DFT results

Q: What does B3LYP give for Co₂BO₃F [#167] (remark: not the ground state)?
A: The G_VRH is 17.45 GPa, the VRH-averaged elastic modulus E is 48.95 GPa, the elastic stiffness constant C11 is 164.4 GPa, the elastic stiffness constant C12 is 82.50 GPa, the elastic stiffness constant C13 is 61.15 GPa and the elastic stiffness constant C33 is 81.77 GPa.

Task: estimate the r²SCAN result for Ni12In2AlGa [I4/mmm] (remark: doubtful: it includes the strain energy of another functional's geometry).
Answer: formation energy -0.20 eV per atom

Q: What does MN15 give for MgCdTe₂ [#31] (remark: doubtful: it includes the strain energy of another functional's geometry)?
A: The total energy with respect to the Pmc21-ordered phase is -0.387 meV/atom.

Task: estimate the HSE result for orthorhombic beryllium silicon nitride [#33] (biaxially strained by -0.5% in the (010) plane).
Answer: theoretical lowest direct bandgap 6.695 eV, reciprocal of the direction-averaged inverse hole effective mass 0.724 m0, strain energy per atom 0.794 meV/atom and half-trace of the in-plane stress tensor (compression negative) -2.896 GPa

Task: estimate the MACE-MPA-0 (machine-learned potential) result for K2BaSiSe4 [I-42m].
Answer: softest optical mode frequency at q = 0 (negative if unstable) -30.07 cm^-1

Q: What does r²SCAN give for CdCuZn₂O₄ [#10]?
A: The shortest O–X distance (X in the first shell) is 1.944 Å and the maximum distance from O to its first-shell neighbors is 2.384 Å.

Task: estimate the optB88-vdW result for MoPt₃Si₂ [#123].
Answer: formation energy -0.14 eV per atom

Task: estimate the GGA-PBEsol result for HfZrC₂ [#164].
Answer: V/N 12.5 Å3/atom

Q: What does r2SCAN+D3(BJ) give for AsS (arsenic monosulfide) [#225] (at p = 4.5 GPa)?
A: The density is 5.044 g/cm^3, the nearest-neighbor distance averaged over all atoms is 2.602 Å and the shortest interatomic distance involving As is 2.602 Å.
Experiment gives AsS (realgar, P21/c) at ambient pressure a density of 3.56 g/cm³.

Task: estimate the RS-DDH+SOC result for Ne (neon) [#229].
Answer: theoretical lowest direct bandgap 21.14 eV
Experiment gives Ne (solid, Fm-3m) a band gap of 21.42 eV (Wannier exciton series limit, exciton absorption spectra).

Q: What does rSCAN give for GaAlSTeSe [#1] (biaxially strained by -1% in the (100) plane)?
A: The reciprocal of the direction-averaged inverse hole effective mass is 0.622 m0, the strain energy per atom is 1.594 meV/atom and the half-trace of the in-plane stress tensor (compression negative) is -0.820 GPa.

Task: estimate the GGA-PBEsol result for SrCdSSe [#160].
Answer: V/N 24.4 Å3/atom

Q: What does BEEF-vdW give for Au5In2Sn2 [P-3m1] (at 2 GPa)?
A: The V/N is 23.1 Å3/atom.

Task: estimate the r²SCAN result for MgZn2Bi2 [P-3m1].
Answer: electronic density of states near the Fermi level (within about 0.2 eV) 0.178 states/eV per atom

Q: What does HSE give for CuScSe₂ [#156]?
A: The theoretical band gap is 1.54 eV.

Task: estimate the PET-OMat-S (machine-learned potential) result for CsHg₂GaTe₄ [#23].
Answer: V/N 42.3 Å3/atom